Computed values

- amorphous In-Ga-O with In:Ga = 1:2, O atom (bonded to 3 Ga; to 4 Ga without the defect; 1.59 Å from the defect) at an O vacancy (charge 0; the missing O was bonded to 1 In and 2 Ga; nearest metals Ga at 1.7 Å, In at 1.8 Å, Ga at 2.4 Å, Ga at 3.4 Å and Ga at 3.4 Å): r2SCAN (remark: not checked against measurements; a learned potential made the glass; it may ionize in a larger cell; with the core hole its sign may differ) O 1s binding energy shift in the initial-state approximation, relative to the O mean in the pristine film 0.07 eV, defect-induced initial-state shift in the O 1s binding energy of the same atom 0.34 eV
- amorphous In-Ga-O with In:Ga = 2:1, O atom (bonded to 2 In and 1 Ga; 3.70 Å from the defect) at interstitial H (charge +1; as a hydroxyl; nearest metals Ga at 2.4 Å, In at 2.6 Å, Ga at 2.7 Å, In at 2.7 Å and Ga at 2.8 Å): r2SCAN (remark: not checked against measurements; a learned potential made the glass; without the cell's charged background, about 0.2 eV higher per unit of positive charge; with the core hole its sign may differ) O 1s binding energy shift in the initial-state approximation, relative to the O mean in the pristine film -0.01 eV, defect-induced initial-state shift in the O 1s binding energy of the same atom 0.04 eV